Computed values

## initially bare bixbyite Y2O3(111) surface after replacement of 3.1 O/nm² with Br (2 Br per O replaced), 1.94 nm² cell
r²SCAN+rVV10 results
remark: a rebuilt layer, which a real surface needn't reach; from a provisional projection
mean Br-Y ICOHP (added Br bonded to 3 Y): -2.33 eV
mean Br-Y bond order ICOBI (added Br bonded to 3 Y): 0.37